Simulation summary

Task: estimate the LDA result for rutile-structured TiO$_{2}$ with Ti-site co-substitution of 1 Al and 1 Ta per 8-f.u. supercell (IrO$_{2}$-clamped (101) epitaxial film, most stable arrangement identified, space group P1, ideal rutile axis convention, fixed-strain monodomain values at 0 K) (remark: the same calculation in r2SCAN+rVV10 missed its lab check; for one orientation of the dopants; undoped rutile TiO2 comes out much too soft).
Answer: lowest principal static permittivity 72.2, middle principal static permittivity 86.8 and highest principal static permittivity 149

Task: estimate the r²SCAN+rVV10 with PBEsol's Born charges and ε∞ result for anatase TiO2 with 1 Sc for Ti and 1 Cl for O in 8 formula units (lowest arrangement found, stress-free, space group P1, the ideal anatase cell's axes a ≤ b, single domain at 0 K and fixed strain) (remark: this method missed its lab check; a very soft mode makes the permittivity uncertain along one axis; functionals give different space groups; the cell is polar, so this may be a frozen ferroelectric's response).
Answer: lowest principal static permittivity 24.3, middle principal static permittivity 48.5 and highest principal static permittivity 168

Task: estimate the LDA result for rutile-structured TiO$_{2}$ with Ti-site co-substitution of 1 In and 1 V per 8-f.u. supercell (lowest in energy of the configurations sampled, zero-stress P1 structure, undistorted rutile axes a ≤ b, monodomain at 0 K with strain held fixed) (remark: the same calculation in r2SCAN+rVV10 missed its lab check; the cell is polar, so this may be a frozen ferroelectric's response; undoped rutile TiO2 comes out much too soft).
Answer: lowest principal static permittivity 49.8, middle principal static permittivity 61.4 and highest principal static permittivity 73.1

Task: estimate the GGA-PBEsol result for a (001) superlattice of rutile TiO2 and SnO2 (3 and 1 cation planes in turn, stress-free, space group Imma, the ideal rutile cell's axes a ≤ b, single domain at 0 K and fixed strain) (remark: the same calculation in r2SCAN+rVV10 missed its lab check; undoped rutile TiO2 comes out much too soft).
Answer: lowest principal static permittivity 30.0, middle principal static permittivity 188 and highest principal static permittivity 234